IrCu₈ [I4/mmm], neutral carbon interstitial defect, 27-atom host supercell, Ir-rich regime by MACE-MPA-0 (machine-learned potential) => energy of formation 1.05 eV
TaSi₂C₃ [Cm], neutral tantalum vacancy defect (site 1 of 2), 36-atom supercell, elemental reference states by GGA-PBEsol => energy of formation 2.37 eV
Y₃Sc₄N₇ [Immm], neutral yttrium vacancy defect (site 2 of 2), 28-atom supercell, elemental reference states by TM (remark: doubtful: it includes the strain energy of another functional's geometry) => energy of formation 9.31 eV
platinum sesquisulfide [R3̄m], neutral platinum vacancy defect (3-fold site), 40-atom host supercell, Pt-rich regime by HSE (remark: doubtful: it includes the strain energy of another functional's geometry) => energy of formation 2.63 eV
Ge₁₀Si₅C [Pm], neutral silicon antisite on the carbon site, 64-atom supercell, elemental reference states by GGA-PBEsol => energy of formation -2.73 eV
RuAuZn₂ [P4/mmm], neutral zinc antisite on the gold site, 32-atom supercell, elemental reference states by PET-MAD-S 1.6 (machine-learned potential) => energy of formation -0.03 eV
Hf₂VS₄Se₂ [P3̄m1], neutral hafnium antisite on the vanadium site, 36-atom supercell, elemental reference states by rVV10 => energy of formation -1.88 eV
TaNb₃C₂ [Pmn2₁], neutral carbon vacancy defect (next to 4 Nb and 2 Ta), 24-atom supercell, elemental reference states by GGA-PBEsol => energy of formation 3.17 eV
AuCuInSn3 [P3m1], neutral In vacancy (next to 1 Au, 1 Cu and 6 Sn), 36-atom cell, from the pure elements by r²SCAN => energy of formation 0.27 eV
Ta₂Sn₃SSe₉ [P3m1], neutral selenium vacancy defect (site 2 of 9), 45-atom supercell, elemental reference states by LDA (remark: doubtful: it includes the strain energy of another functional's geometry) => energy of formation 2.73 eV
Y₄Rh₃Pd [P4/mmm], neutral rhodium vacancy defect (site 1 of 3), 32-atom supercell, elemental reference states by PET-OMat-S (machine-learned potential) => energy of formation 1.49 eV
Co₃Cu₃Al₈ [P1̄], neutral copper antisite on the aluminum site (site 1 of 4), 28-atom supercell, elemental reference states by MACE-MPA-0 (machine-learned potential) => energy of formation 0.96 eV
Ba₅Au₂O₈ [I4/mmm], neutral oxygen vacancy defect, 30-atom supercell, elemental reference states by r2SCAN+rVV10 (remark: doubtful: it includes the strain energy of another functional's geometry) => energy of formation 2.72 eV
Sc₂Rh₅CuB₂ [P4/mbm], neutral copper antisite on the rhodium site (4-fold site), 40-atom supercell, elemental reference states by LDA (remark: doubtful: it includes the strain energy of another functional's geometry) => energy of formation 1.20 eV
HfSnS₂Te₂ [P3m1], neutral sulfur vacancy defect (site 1 of 4), 36-atom supercell, elemental reference states by optB88-vdW (remark: doubtful: it includes the strain energy of another functional's geometry) => energy of formation 4.05 eV
Ta₂W₂S₇Te [P3m1], neutral sulfur vacancy defect (site 5 of 7), 36-atom supercell, elemental reference states by HSE06+D3(BJ) (remark: doubtful: it includes the strain energy of another functional's geometry) => energy of formation 3.32 eV
Eu₂PI [R3̄m], neutral iodine vacancy defect, 28-atom supercell, elemental reference states by r²SCAN => energy of formation 3.95 eV
WMoS₃Te [R3m], neutral native molybdenum interstitial, 24-atom supercell, elemental reference states by SevenNet-0 (machine-learned potential) (remark: doubtful: it includes the strain energy of another functional's geometry) => energy of formation 2.45 eV
CdZn₃Te₄ [P1], neutral zinc vacancy defect (site 1 of 3), 32-atom supercell, elemental reference states by PET-OMat-S (machine-learned potential) => energy of formation 2.12 eV
CdZnI₄ [P4̄m2], neutral zinc vacancy defect, 24-atom supercell, elemental reference states by HSE06+D3(BJ) (remark: doubtful: it includes the strain energy of another functional's geometry) => energy of formation 3.27 eV
PbSnS₂ [C2/m], neutral lead antisite on the sulfur site (site 4 of 4), 48-atom supercell, elemental reference states by MACE-MPA-0 (machine-learned potential) => energy of formation 1.83 eV
Nb3Ru [Pm-3n], neutral C interstitial, 32-atom cell, Ru-rich by r2SCAN+SOC (remark: doubtful: it includes the strain energy of another functional's geometry) => energy of formation 0.99 eV
ScCrO3 [Pnma], neutral Cr vacancy, 40-atom cell, from the pure elements by r2SCAN+rVV10 (remark: not the ground state; doubtful: it includes the strain energy of another functional's geometry) => energy of formation 6.34 eV
magnesium monosulfide [Pmmn], neutral magnesium vacancy defect (site 2 of 2), 72-atom host supercell, S-rich regime by SevenNet-l3i5 (machine-learned potential) => energy of formation 1.41 eV
V₄Cr₃Ru [Pmmm], neutral oxygen interstitial defect, 32-atom supercell, elemental reference states by rMS-RPBEl (remark: doubtful: it includes the strain energy of another functional's geometry) => energy of formation -1.79 eV
Sr₅Si₂Bi [I4/mcm], neutral bismuth vacancy defect, 32-atom supercell, elemental reference states by vdW-DF3-opt2 (remark: doubtful: it includes the strain energy of another functional's geometry) => energy of formation 3.28 eV
Ag₁₂Zn₃Al [P4/mmm], neutral zinc vacancy defect (site 2 of 2), 32-atom supercell, elemental reference states by vdW-DF3-opt2 (remark: doubtful: it includes the strain energy of another functional's geometry) => energy of formation 0.82 eV
Ca₂CoIn₈ [P4/mmm], neutral indium vacancy defect (site 1 of 3), 33-atom supercell, elemental reference states by LDA (remark: doubtful: it includes the strain energy of another functional's geometry) => energy of formation 1.13 eV
La2Ir3CuP4 [P-4m2], neutral B interstitial, 30-atom cell, from the pure elements by rev-vdW-DF2 (remark: doubtful: it includes the strain energy of another functional's geometry) => energy of formation 1.86 eV
LiNi2P2 [I4/mmm], neutral P vacancy, 25-atom cell, from the pure elements by r2SCAN+rVV10 => energy of formation 2.74 eV
Sn₃Ge₂SiN₈ [Cm], neutral nitrogen vacancy defect (site 6 of 6), 28-atom supercell, elemental reference states by PET-OMAD-S (machine-learned potential) => energy of formation 1.28 eV
AgVF6 [P42/mcm], neutral V-on-Ag antisite, 32-atom cell, from the pure elements by GGA-PBEsol => energy of formation -3.10 eV